Computed values

According to DFT-r2SCAN, hexagonal NbSi₂ in P6₂22 (C40 structure, in shear on (11-20) along [0001], other stresses relaxed) has a true shear stress (at 1.4% shear strain) of 2.04 GPa, a true shear stress (at 3.5% shear strain) of 5.07 GPa, a true shear stress (at 7% shear strain) of 10.0 GPa, a true shear stress (at 10.5% shear strain) of 14.7 GPa, a true shear stress (at 14% shear strain) of 18.8 GPa and a true shear stress (at 17.5% shear strain) of 22.1 GPa. According to rev-vdW-DF2, the reaction Ir(CH2CHCHCH2)(Cp)* → Ir(Cp)* + CH2CHCHCH2* on Ir(211) precovered with 1.6 (Cp) per nm² (1.82 nm² cell) (remark: this method missed its lab check on clean surfaces' barriers; the barrier may be too high, as the path starts above the reactants' lowest state) has an activation barrier from the adsorbed reactant of 0.76 eV, an energy of the transition state relative to the gas-phase reactant of -3.05 eV and an energy of the transition state less that on the clean surface, both relative to the gas of 1.25 eV. According to HSE06 on r2SCAN+rVV10 geometries, ZrO₂ in the tetragonal P42/nmc structure with 1.56% N and 1.56% Cl on the anion sublattice (stress-free, Zr32O62NCl cell) (remark: not checked against measurements) has a highest filled level relative to the polar Pca21 phase's (aligned at the anions) of -0.05 eV and a lowest empty level relative to the polar Pca21 phase's (aligned at the anions) of 0.16 eV. According to DD-RSH-CAM, a scandium-for-indium substitution in monoclinic ordered In₀.₁₂₅Al₀.₈₇₅N in Cm (an ordered alloy) has an emission width at 300 K (electron capture at charge +1) of 0.60 eV. At the DFT-HSE06 level, C on O's site next to interstitial Cu in alpha-quartz SiO2 in P3221 (charge +2, spin 1/2, about C1 symmetry, nucleus: Cu with 2 O at 1.86 to 1.89 Å and 1 C at 2.11 Å, part of the defect, 2.11 Å from the atom with the most spin) (remark: not checked against measurements; may be spin-contaminated) shows a quadrupole coupling eQVzz/h of ⁶³Cu of 76.3 MHz and a field-gradient asymmetry η of 0.59. According to DFT-r2SCAN, vanadium diffusion by exchange with a vacancy in cubic CNb in Fm3̄m (on Nb's site, paired with a vacancy of Nb) (remark: not checked against measurements) has a solute-vacancy binding energy (positive if they attract) of 0.06 eV. At the RPBE//r2SCAN+rVV10 level, the reaction Al(CF3COO)2* + F* → Al vacancy + AlF(CF3COO)2(g) at a top Al atom (originally bonded to 3 F and 3 O) on fluorinated alpha-Al₂O₃(0001), 10.2 F/nm² (in a rebuilt form of the surface, 1.37 nm² cell) (remark: not checked against measurements; the surface has many rebuilt forms, and lower ones may exist) shows a desorption energy of the etch product of 3.21 eV. At the r2SCAN+rVV10 level, Ruddlesden-Popper Ba4Hf3O10 ((001) film at 0% biaxial strain, space group I4/mmm) (remark: not checked against measurements) shows a mean bond length of Ba of 2.900 Å, a shortest bond of Ba of 2.639 Å, an effective coordination number of Ba of 10.3, a largest displacement of Ba from its ideal site of 0.06 Å, a mean bond length of Hf of 2.083 Å and a shortest bond of Hf of 2.075 Å.